Calculated properties

bismuth oxytelluride (Bi$_{2}$O$_{2}$Te) in I4/mmm, #139
functional: MACE-MPA-0 (machine-learned potential)
remark: without LO-TO splitting
maximum zone-center phonon frequency (no LO-TO splitting): 398 1/cm

C54 Al$_{2}$Ru
functional: DFT (r2SCAN)
longest center-to-vertex distance in the Al coordination polyhedron: 2.728 Å

NiPt$_{2}$Sc in P4/mmm, #123
functional: PBEsol+DMFT
largest paramagnetic-state d-shell local moment at long times: 0.321 μ_B
largest instantaneous d-shell moment m$_{inst}$: 1.025 μ_B
mass enhancement m*/m: 1.712

Hg2SiSe3S in P1
functional: r²SCANh
calculated energy band gap: 1.70 eV

Au$_{3}$Ru in Pm$\bar{3}$m, #221
functional: DFT (r2SCAN)
mass per unit volume: 17.37 g/cm3
average nearest-neighbor distance ⟨d$_{NN}$⟩: 2.860 Å
lattice parameter a: 4.045 Å
mean distance d$_{avg}$ of the 12 nearest atoms from the Au site: 2.860 Å

Cu$_{2}$GaRh in P4/mmm, #123, ε_[110] = +1%, uniaxial
functional: DFT (r2SCAN)
remark: without LO-TO splitting
maximum zone-center phonon frequency (no LO-TO splitting): 245 1/cm

Al$_{2}$In$_{5}$P$_{7}$ in R3m, #160
functional: DFT (PBEsol)
directional harmonic mean hole mass ⟨1/m$_{h}$*⟩⁻¹: 0.203 m_0
G$_{VRH}$: 35.21 GPa
E$_{VRH}$: 90.78 GPa
elastic stiffness coefficient c$_{11}$: 125.5 GPa
elastic stiffness coefficient c$_{12}$: 48.20 GPa

Ba3Sr3S2Se4 in C2
functional: DFT (PBEsol)
directional harmonic mean hole mass ⟨1/m$_{h}$*⟩⁻¹: 0.520 m_0
G$_{VRH}$: 26.47 GPa
E$_{VRH}$: 66.25 GPa
highest phonon frequency at q = 0 for the cell used in the calculation: 197.3 1/cm
enthalpy of mixing ΔH$_{mix}$ from the Immm end members Ba$_{3}$SSe$_{2}$ and Sr$_{3}$SSe$_{2}$: 14.25 meV atom⁻¹
polycrystalline Poisson's ratio ν (Hill average): 0.252

beta-lithium aluminide, (110) in-plane biaxial strain of +2.25%, no out-of-plane cell relaxation
functional: DFT (r2SCAN)
average nearest-neighbor distance ⟨d$_{NN}$⟩: 2.764 Å
shortest Al–X distance (X in the first shell): 2.764 Å
longest center-to-vertex distance in the Al coordination polyhedron: 2.811 Å

AlAs$_{4}$B$_{3}$ in R3m, #160
functional: DFT (PBEsol)
remark: without LO-TO splitting
maximum zone-center phonon frequency (no LO-TO splitting): 674 1/cm

AgMoZn$_{2}$ in P4/mmm, #123
functional: RPA@r²SCAN
E$_{form}$: 0.02 eV atom⁻¹

S$_{2}$Se$_{4}$Zr$_{3}$ in P3m1, #156
functional: OFR2
directional harmonic mean hole mass ⟨1/m$_{h}$*⟩⁻¹: 0.290 m_0

Ag$_{2}$GeHgS$_{2}$SeTe in P1, #1
functional: MACE-MPA-0 (machine-learned potential)
E$_{form}$: -0.19 eV atom⁻¹

B$_{4}$Mn$_{3}$ in Immm, #71
functional: r²SCAN+rVV10
magnetic moment per atom: 1.00 Bohr magnetons per atom

GaAl3Sb3As in Pmm2, -1.5% biaxial strain in the (100) plane
functional: hybrid DFT (HSE06)
calculated energy band gap: 1.15 eV

Cs$_{3}$Li$_{2}$P$_{2}$Rb in Pm, #6
functional: DFT (PBEsol)
volume per atom: 33.0 Å3/atom

BaPdSi$_{2}$ in R$\bar{3}$m, #166
functional: hybrid DFT (HSE06)
remark: doubtful: it includes the strain energy of another functional's geometry
E$_{form}$: -0.65 eV atom⁻¹

Hg$_{4}$S$_{2}$SeTe in Cm, #8, lattice fixed to that of Cd$_{4}$S$_{2}$SeTe
functional: AM05
calculated energy band gap: 0.00 eV

TiTaAl2 in P2/m
functional: DFT (r2SCAN)
volume per atom: 16.8 Å3/atom

bismuth oxysulphide (Bi$_{2}$O$_{2}$S) in Pnnm, #58, at 16 GPa
functional: DFT (PBEsol)
calculated energy band gap: 0.76 eV

AsLaRh in P6$_{3}$/mmc, #194
functional: PBEsol+DMFT
calculated energy band gap: 0.00 eV

BaAlZn2 in Fm-3m
functional: WC
volume per atom: 22.7 Å3/atom

ZnLa2 in P4/mmm
functional: MACE-MPA-0 (machine-learned potential)
bulk modulus: 36 GPa

Al$_{3}$CN$_{3}$Si in Pm, #6
functional: DFT (r2SCAN)
volume per atom: 10.4 Å3/atom